Task: estimate the r2SCAN-D4//ωB97X-D3(BJ) result for the gas-phase dissociative electron attachment e⁻ + Rh(OMe)3 → Rh(OMe)2 + OCH3⁻ (remark: not checked against measurements).
Answer: thermochemical threshold energy at 0 K 0.98 eV

Q: What does B2GP-PLYP-D3(BJ)//ωB97X-D3(BJ) give for the gas-phase dissociative electron attachment e⁻ + La(NH2)3 → La(NH2)2 + NH2⁻ (remark: not checked against measurements)?
A: The thermochemical threshold energy at 0 K is 3.33 eV.

Task: estimate the r2SCAN-D4//ωB97X-D3(BJ) result for the EI fragmentation of gaseous Ca(O₂CH) to Ca⁺ (Ca(O₂CH) + e⁻ → Ca⁺ + O₂CH + 2e⁻) (remark: not checked against measurements).
Answer: thermochemical threshold energy at 0 K 10.64 eV

Task: estimate the ωB97M-V//ωB97X-D3(BJ) result for the electron-capture-induced dissociation of vapor-phase B(OH) into OH and B⁻ (remark: not checked against measurements).
Answer: thermochemical threshold energy at 0 K 6.52 eV

Q: What does PBE0-D3(BJ)//ωB97X-D3(BJ) give for dissociative electron attachment to gas-phase MoI₃ yielding MoI₂⁻ + I (remark: not checked against measurements)?
A: The thermochemical threshold energy at 0 K is -0.25 eV.

Task: estimate the ωB97M-V//ωB97X-D3(BJ) result for the reaction CHF₂CF₂CH₂F(g) + e⁻ → CHF₂CF₂CH₂(g) + F⁻(g) (parent molecule: 1,1,2,2,3-pentafluoropropane) (remark: not checked against measurements).
Answer: thermochemical threshold energy at 0 K 1.37 eV

Task: estimate the PBE0-D3(BJ)//ωB97X-D3(BJ) result for the gas-phase dissociative ionization e⁻ + SnMe3(SiMe3) → SnMe3⁺ + SiMe3 + 2 e⁻ (remark: not checked against measurements).
Answer: thermochemical threshold energy at 0 K 9.16 eV

Q: What does r2SCAN-D4//ωB97X-D3(BJ) give for the gas-phase dissociative ionization e⁻ + RhMe(CO)4 → RhMe(CO)3⁺ + CO + 2 e⁻ (remark: not checked against measurements)?
A: The thermochemical threshold energy at 0 K is 9.24 eV.

Q: What does PBE0-D3(BJ)//ωB97X-D3(BJ) give for the gas-phase dissociative ionization e⁻ + AlMe2(OtBu) → AlMe2⁺ + OtBu + 2 e⁻ (remark: not checked against measurements)?
A: The thermochemical threshold energy at 0 K is 11.01 eV.

Q: What does r2SCAN-D4//ωB97X-D3(BJ) give for the gas-phase dissociative ionization e⁻ + SnMe3(tBu) → SnMe3⁺ + tBu + 2 e⁻ (remark: not checked against measurements)?
A: The thermochemical threshold energy at 0 K is 8.62 eV.

Q: What does B2GP-PLYP-D3(BJ)//ωB97X-D3(BJ) give for the gas-phase dissociative electron attachment e⁻ + Sr(allyl)2 → Sr(allyl)⁻ + allyl (remark: not checked against measurements)?
A: The thermochemical threshold energy at 0 K is 1.63 eV.

Q: What does PBE0-D3(BJ)//ωB97X-D3(BJ) give for the gas-phase dissociative electron attachment e⁻ + SnF4(NMe3) → SnF4⁻ + NMe3 (remark: not checked against measurements)?
A: The thermochemical threshold energy at 0 K is -1.08 eV.

Task: estimate the ωB97M-V//ωB97X-D3(BJ) result for the gas-phase electron-impact dissociative ionization e + InF₃(CO) → InF₃⁺ + CO + 2e (remark: not checked against measurements).
Answer: thermochemical threshold energy at 0 K 13.40 eV

Q: What does PBE0-D3(BJ)//ωB97X-D3(BJ) give for the gas-phase dissociative ionization e⁻ + IrCl(PF3)2 → Ir(PF3)2⁺ + Cl + 2 e⁻ (remark: not checked against measurements)?
A: The thermochemical threshold energy at 0 K is 11.99 eV.

Q: What does ωB97M-V//ωB97X-D3(BJ) give for the gas-phase dissociative ionization e⁻ + YCl3(NHMe2) → YCl3⁺ + HNMe2 + 2 e⁻ (remark: not checked against measurements)?
A: The thermochemical threshold energy at 0 K is 12.29 eV.

Q: What does B2GP-PLYP-D3(BJ)//ωB97X-D3(BJ) give for the reaction SiF₄(g) + e⁻ → SiF₃(g) + F⁻(g) (remark: not checked against measurements)?
A: The thermochemical threshold energy at 0 K is 3.59 eV.

Q: What does B2GP-PLYP-D3(BJ)//ωB97X-D3(BJ) give for the EI fragmentation of gaseous Co(OH) to Co⁺ (Co(OH) + e⁻ → Co⁺ + OH + 2e⁻) (remark: not checked against measurements)?
A: The thermochemical threshold energy at 0 K is 10.57 eV.

Task: estimate the B2GP-PLYP-D3(BJ)//ωB97X-D3(BJ) result for the gas-phase dissociative electron attachment e⁻ + Mo(CO)(PMe3) → Mo(CO)⁻ + PMe3 (remark: not checked against measurements; spin-contaminated; a ground state's spin is unsure).
Answer: thermochemical threshold energy at 0 K 1.27 eV

Q: What does ωB97M-V//ωB97X-D3(BJ) give for the gas-phase dissociative ionization e⁻ + SiEtCl3 → SiCl3 + C2H5⁺ + 2 e⁻ (remark: not checked against measurements)?
A: The thermochemical threshold energy at 0 K is 11.92 eV.

Task: estimate the CCSD(T)//ωB97X-D3(BJ) result for the gas-phase ion-pair formation e⁻ + nPrCOOH → CH3CH2CH2CO2⁺ (as loosely held pieces) + H⁻ + e⁻ (parent molecule: butyric acid) (remark: not checked against measurements).
Answer: thermochemical threshold energy at 0 K 10.29 eV

Q: What does r2SCAN-D4//ωB97X-D3(BJ) give for dissociative electron ionisation of an isolated MoO₂F molecule giving neutral MoO₂, F⁺ and 2 outgoing electrons (remark: not checked against measurements)?
A: The thermochemical threshold energy at 0 K is 23.46 eV.

Task: estimate the PBE0-D3(BJ)//ωB97X-D3(BJ) result for the gas-phase dissociative ionization e⁻ + Ru(CO)(PMe3) → Ru(PMe3)⁺ + CO + 2 e⁻ (remark: not checked against measurements; a ground state's spin is unsure).
Answer: thermochemical threshold energy at 0 K 7.89 eV

Task: estimate the ωB97M-V//ωB97X-D3(BJ) result for the gas-phase dissociative ionization e⁻ + C3F8 → n-C3F7 + F⁺ + 2 e⁻ (parent molecule: octafluoropropane).
Answer: thermochemical threshold energy at 0 K 22.75 eV

Q: What does ωB97M-V//ωB97X-D3(BJ) give for the gas-phase dissociative ionization e⁻ + SiH2 → SiH⁺ + H + 2 e⁻ (remark: not checked against measurements)?
A: The thermochemical threshold energy at 0 K is 11.01 eV.

Task: estimate the B2GP-PLYP-D3(BJ)//ωB97X-D3(BJ) result for the electron-impact fragmentation of InH₃ gas into the cation InH₂⁺ and the atomic anion H⁻ (remark: not checked against measurements).
Answer: thermochemical threshold energy at 0 K 9.09 eV

Q: What does B2GP-PLYP-D3(BJ)//ωB97X-D3(BJ) give for dissociative electron ionisation of an isolated CClBrI₂ molecule giving neutral CBrI₂, Cl⁺ and 2 outgoing electrons (remark: this method's mean absolute error is over its lab check's limit)?
A: The thermochemical threshold energy at 0 K is 15.68 eV.

Task: estimate the PBE0-D3(BJ)//ωB97X-D3(BJ) result for the gas-phase dissociative electron attachment e⁻ + SnMe2I2 → SnMe2I + I⁻ (remark: not checked against measurements).
Answer: thermochemical threshold energy at 0 K -0.15 eV

Q: What does B2GP-PLYP-D3(BJ)//ωB97X-D3(BJ) give for the electron-impact fragmentation of RhOF gas into the cation RhO⁺ and the atomic anion F⁻ (remark: not checked against measurements)?
A: The thermochemical threshold energy at 0 K is 9.30 eV.

Task: estimate the PBE0-D3(BJ)//ωB97X-D3(BJ) result for the electron-impact fragmentation of WCl₃Br₂ gas into the cation WCl₃Br⁺ and the atomic anion Br⁻ (remark: not checked against measurements).
Answer: thermochemical threshold energy at 0 K 6.89 eV

Task: estimate the ωB97M-V//ωB97X-D3(BJ) result for the gas-phase ion-pair formation e⁻ + dmp → (CH3)2NCH2CH2⁺ (rearranged) + CH2⁻ + e⁻ (parent molecule: 3-dimethylaminopropyl radical) (remark: not checked against measurements).
Answer: thermochemical threshold energy at 0 K 8.22 eV

Task: estimate the r2SCAN-D4//ωB97X-D3(BJ) result for the gas-phase dissociative ionization e⁻ + ScCl3(OH2) → ScCl2(OH2)⁺ + Cl + 2 e⁻ (remark: not checked against measurements).
Answer: thermochemical threshold energy at 0 K 11.47 eV

Q: What does B2GP-PLYP-D3(BJ)//ωB97X-D3(BJ) give for the gas-phase dissociative electron attachment e⁻ + MoO2(OEt) → MoO(OEt)⁻ + O (remark: not checked against measurements)?
A: The thermochemical threshold energy at 0 K is 5.65 eV.